- •As≡Ga3 center near the interface of HfO2 on GaAs(110), 1.2 Å into the GaAs from interface 2, the lower (110) face of GaAs against HfO2, total charge +1, reaction: As-H + H in a bond of the channel → bare As + H2: DFT-r2SCAN (remark: one path at one site in one model; the bonds that change differ from those named; the H2 is bound to the site; a lower spin state wasn't relaxed; not checked against measurements) energy of the initial configuration referenced to the lone neutral dangling bond, a free H2 molecule and a hole at the GaAs VBM -0.88 eV, transition state (TS) energy with the zero set at the non-interacting neutral dangling bond, gas-phase H2 and GaAs valence-band-edge hole 0.79 eV